(111) face of bare aluminum, ordered monolayer of the carboxylic acid C3H6O2 (R-COOH → RCOO* + ½ H2, R = ethyl), surface density 3.63 molecules per nm², 1 in each cell | BEEF-vdW on rev-vdW-DF2 geometries (remark: not checked against measurements; a thicker slab binds a little more weakly) | reaction energy per molecule relative to the uncoated surface and gas-phase molecules (negative = favorable): -1.76 eV
CH3CH on Al/Cu-terminated θ-CuAl2(101) | RPBE//rev-vdW-DF2 (remark: the same calculation in rev-vdW-DF2 missed its lab check) | E_form using CH4 gas and H2 gas as references: 2.37 eV
α-cristobalite SiO2(101) surface with 4.9 single silanol groups per nm², band of the O-H stretch of OH bonded to Si (one mode per cell) at the reacting site before the step Ga-O-H* + HfCl4 → Ga-O-HfCl3* + HCl (earlier: GaMe3 binds at O-H and loses Me as CH4, then H2O replaces the grafted group's Me with OH, releasing CH4 (twice)), cell covering 1.6 square nanometres | r2SCAN+rVV10 (remark: such values missed their lab check in r2SCAN+rVV10) | ν̃_harm: 3813 cm⁻¹ | band position with Morse anharmonic correction: 3627 cm⁻¹ | harmonic wavenumber after deuteration (H → D): 2777 cm⁻¹
beta-gallium oxide, Au_Ga center, on Ga bonded to 6 O at 2.00 Å on average, magnetization 0 μB per cell at charge +2 and 1 μB per cell at charge +1 | DD-r2SCAN (remark: such values missed their lab check) | emission linewidth at 0 K for electron capture by the +2 charge state: 0.57 eV